[DFT (LDA)] tetragonal ordered Zr₀.₅Hf₀.₅O₂ (space group #115), at 12 GPa: average electron effective mass = 0.77 m0
[DFT-r2SCAN] tetragonal YScN₂ (space group #123) (remark: doubtful): average electron effective mass = 0.22 m0
[PBE+D3(BJ)] rhombohedral ordered In₀.₆Al₀.₄As₀.₆P₀.₄ (space group #160): average electron effective mass = 0.06 m0
[DFT (LDA)] CuScCl4 (space group P2/m), on the lattice of CuInCl4 (remark: doubtful): average electron effective mass = 1.87 m0
[DFT-PBEsol] monoclinic Pb₂O₃ (lead sesquioxide) (space group #14), +1.2% uniaxial strain along [100] (remark: doubtful): average electron effective mass = 1.60 m0
[DFT-r2SCAN] Sb₂S₃ (antimony trisulfide), isolated sheet: average electron effective mass = 0.21 m0
[DFT-r2SCAN] orthorhombic Si₂GeO₆ (space group #21): average electron effective mass = 0.54 m0
[DFT-PBE] monoclinic ordered Sc₀.₆Al₀.₂Ga₀.₂N (space group #8): average electron effective mass = 0.36 m0
[mBJ] trigonal PbHgS₂ (space group #156): average electron effective mass = 0.31 m0
[DFT-PBE] monoclinic ordered Mg₀.₁₂₅Cd₀.₃₇₅Zn₀.₅O (space group #6), +0.75% uniaxial strain along [001]: average electron effective mass = 0.11 m0
[DFT-r2SCAN] trigonal GaAl₂BN₄ (space group #156): average electron effective mass = 0.34 m0
[r2SCAN+D3(BJ)] tetragonal Na₂La₂Si₃O₁₀ (space group #139): average electron effective mass = 1.23 m0
[rSCAN] monoclinic ordered Mg₀.₅Zn₀.₅ZrO₃ (space group #8) (remark: doubtful): average electron effective mass = 1.70 m0
[DFT-PBEsol] trigonal In₂AlN₃ (space group #164), +1.2% uniaxial strain along [11-20]: average electron effective mass = 0.13 m0
[DFT-PBEsol] monoclinic ordered Hf₀.₂₅Zr₀.₅Ti₀.₂₅O₂ (space group #6), +3.6% uniaxial strain along [100]: average electron effective mass = 1.11 m0
[DFT-PBEsol] Y2TaNbO8 (space group P2): average electron effective mass = 2.60 m0
[DFT-r2SCAN] MgZnPI (space group P3m1), at 4 GPa: average electron effective mass = 0.22 m0
[DFT-PBE] HfZrTiS₆, isolated sheet: average electron effective mass = 0.55 m0
[DFT-PBEsol] Cd2SSe (space group I212121), -2% biaxial strain in the (001) plane: average electron effective mass = 0.08 m0
[DFT-PBE] hexagonal Tl₃ClBr₂ (space group #187), +2.4% biaxial strain in the (0001) plane: average electron effective mass = 0.30 m0
[PBE+D3] CuAu-ordered GaP₀.₅As₀.₅, +1.6% biaxial strain in the (001) plane: average electron effective mass = 0.05 m0
[DFT-r2SCAN] orthorhombic SnSe (tin selenide) (space group #63), -1% uniaxial strain along [100]: average electron effective mass = 0.22 m0
[BLYP+U] orthorhombic MgMnF₄ (space group #65): average electron effective mass = 0.53 m0
[GLLB-SC] Si8CGe7 (space group C2) (remark: doubtful): average electron effective mass = 0.28 m0